compound & case & method & remark & shortest C-Cu distance [Å] & Bader charge of the C solute [e] & Voronoi volume of the C solute [Å³] \\
\hline
asymmetric high-angle Σ27 GB in fcc Cu (35.4°) with (1 -4 1) and (-11 -4 5) terminating planes and interstitial C & site ranked 1 of 65 from the most stable by a learned potential, 1.23 solute atoms per nm² & r²SCAN & the solute changed the boundary's structure & 2.02 & -1.04 & 7.7 \\